Calculated properties

ScInAlN3 (P3m1), -0.5% biaxial strain in the (0001) plane by WC => total energy per atom referenced to zero strain 0.919 meV atom⁻¹, average in-plane stress (tensile positive) -2.500 GPa
ordered In0.5Ga0.5Sb (Cm, monoclinic), Cm ordering, 54% unlike pairs by DFT-PBEsol => V/N 32 Å^3/atom